Formula; Symmetry; Method; Result
tetragonal ZrIr4Zn2Ge; P4/mmm; r2SCAN meta-GGA; "nearest neighbours (Ir–Ge) 2.60 Å; nearest neighbours (Ir–Zn) 2.60 Å; nearest neighbours (Zr–Ir) 2.77 Å"
NaPu4O12; P-1; r²SCAN+U; "nearest neighbours (Pu–O) 1.84 Å; nearest neighbours (Na–O) 2.38 Å"
triclinic V6O7F5; P1; r²SCAN+U; "nearest neighbours (V–O) 1.84 Å; nearest neighbours (V–F) 1.99 Å"
orthorhombic Ba2MgBiSb; Cmc21; r²SCAN+rVV10; "nearest neighbours (Mg–Bi) 2.95 Å; nearest neighbours (Mg–Sb) 3.01 Å; nearest neighbours (Ba–Bi) 3.43 Å"
Ba6MgAu3; P21/m; r2SCAN meta-GGA; "nearest neighbours (Au–Au) 3.02 Å; nearest neighbours (Mg–Au) 3.14 Å; nearest neighbours (Ba–Au) 3.25 Å"
tetragonal FrK2CrO4; I-42m; r²SCAN+U; "nearest neighbours (Cr–O) 1.71 Å; nearest neighbours (K–O) 2.63 Å; nearest neighbours (Fr–O) 3.23 Å"
tetragonal Cs2HfBr4F2; I4/mmm; r²SCAN+rVV10; "nearest neighbours (Hf–F) 1.96 Å; nearest neighbours (Hf–Br) 2.64 Å; nearest neighbours (Cs–Br) 3.69 Å"
monoclinic BaNdReN4; P21/m; r2SCAN meta-GGA; "nearest neighbours (Re–N) 1.79 Å; nearest neighbours (Nd–N) 2.44 Å; nearest neighbours (Ba–N) 2.77 Å"
monoclinic SrAgF5; C2/c; r2SCAN meta-GGA; "nearest neighbours (Ag–F) 2.02 Å; nearest neighbours (Sr–F) 2.36 Å"
tetragonal MnPtO4; I41md; r²SCAN+U; "nearest neighbours (Mn–O) 1.89 Å; nearest neighbours (Pt–O) 1.96 Å"
cubic MoFe3; Fm-3m; r2SCAN meta-GGA; "nearest neighbours (Fe–Fe) 2.54 Å; nearest neighbours (Mo–Fe) 2.54 Å"
orthorhombic Y3RhSi2; Pnma; r2SCAN meta-GGA; "nearest neighbours (Rh–Si) 2.50 Å; nearest neighbours (Y–Rh) 2.83 Å"
cubic LiCeIrH6; F-43m; r2SCAN meta-GGA; "nearest neighbours (Ir–H) 1.70 Å; nearest neighbours (Ce–H) 2.55 Å; nearest neighbours (Li–H) 2.55 Å"
tetragonal La2RhIn6Sn2; P4/mmm; r2SCAN meta-GGA; "nearest neighbours (Rh–In) 2.78 Å; nearest neighbours (In–In) 2.93 Å; nearest neighbours (La–Sn) 3.34 Å"
monoclinic K2NaInBr6; P21/c; r²SCAN+rVV10; "nearest neighbours (In–Br) 2.68 Å; nearest neighbours (Na–Br) 2.88 Å; nearest neighbours (K–Br) 3.25 Å"
monoclinic MoNiB2; P21/m; r2SCAN meta-GGA; "nearest neighbours (B–B) 1.73 Å; nearest neighbours (Ni–B) 1.97 Å; nearest neighbours (Mo–B) 2.41 Å"
trigonal CsCuTc2O8; P-3; r2SCAN meta-GGA; "nearest neighbours (Tc–O) 1.72 Å; nearest neighbours (Cu–O) 2.07 Å; nearest neighbours (Cs–O) 3.20 Å"
cubic Rb2SF6; Fm-3m; r2SCAN meta-GGA; "nearest neighbours (S–F) 1.86 Å; nearest neighbours (Rb–F) 3.02 Å"
monoclinic Fe2OsBr8; C2/m; r²SCAN+U+rVV10; "nearest neighbours (Fe–Br) 2.35 Å; nearest neighbours (Os–Br) 2.48 Å"
orthorhombic Fe3Pt5; Cmmm; r2SCAN meta-GGA; nearest neighbours (Fe–Pt) 2.64 Å
tetragonal BaPd4As3; P4/mmm; r2SCAN meta-GGA; "nearest neighbours (Pd–As) 2.50 Å; nearest neighbours (Ba–As) 3.48 Å"
cubic Mn2MoAl; Fm-3m; r2SCAN meta-GGA; "nearest neighbours (Mn–Al) 2.66 Å; nearest neighbours (Mn–Mo) 2.66 Å"
monoclinic PbMnPaO6; C2; r2SCAN meta-GGA; "nearest neighbours (Mn–O) 1.93 Å; nearest neighbours (Pa–O) 2.12 Å; nearest neighbours (Pb–O) 2.13 Å"
tetragonal Ti2VPt; P42/mmc; r2SCAN meta-GGA; "nearest neighbours (Ti–Ti) 2.44 Å; nearest neighbours (V–V) 2.46 Å; nearest neighbours (Ti–Pt) 2.74 Å"
LaErS3; Pnma; r2SCAN meta-GGA; "nearest neighbours (Er–S) 2.61 Å; nearest neighbours (La–S) 2.87 Å"
tetragonal ZnInGa2; P4/mmm; r2SCAN meta-GGA; "nearest neighbours (Zn–Ga) 2.79 Å; nearest neighbours (In–In) 3.03 Å"
cubic MgZrAgAu; F-43m; r2SCAN meta-GGA; "nearest neighbours (Mg–Au) 2.90 Å; nearest neighbours (Zr–Ag) 2.90 Å"
C14H10Cl3NO4; C2; r²SCAN+rVV10; "nearest neighbours (H–N) 1.03 Å; nearest neighbours (H–O) 1.06 Å; nearest neighbours (C–H) 1.08 Å; nearest neighbours (C–O) 1.23 Å; nearest neighbours (C–C) 1.38 Å; nearest neighbours (C–Cl) 1.72 Å"
tetragonal NiRuAl2; P4/mmm; r2SCAN meta-GGA; "nearest neighbours (Ni–Al) 2.53 Å; nearest neighbours (Ru–Al) 2.53 Å"
monoclinic Sr5Cr2N6; C2/c; r2SCAN meta-GGA; "nearest neighbours (Cr–N) 1.76 Å; nearest neighbours (Sr–N) 2.52 Å"
orthorhombic Sr2Ga3Ge; Pmm2; r2SCAN meta-GGA; "nearest neighbours (Ga–Ga) 2.44 Å; nearest neighbours (Ga–Ge) 2.49 Å; nearest neighbours (Sr–Ga) 3.41 Å; nearest neighbours (Sr–Ge) 3.42 Å"
cubic CsHgCl3; Pm-3m; r²SCAN+rVV10; "nearest neighbours (Hg–Cl) 2.64 Å; nearest neighbours (Cs–Cl) 3.73 Å"